Bis(ethylcyclopentadienyl)ruthenium adsorbed on a full inhibitor layer of butyltrihydroxysilane (bound by Si(nBu)(OH)3 → SiC4H11O3* + ½ H2; 5.1 per nm²) on bare Ru(0001) (1.57 nm² cell, gas at 10 Pa) was studied in transition-state theory on optB88-vdW//r²SCAN+rVV10 (remark: not checked against measurements; with estimated vibrations), where its log10 θ_eq of the intact molecule at 250 °C, neglecting reactions equals -6.8.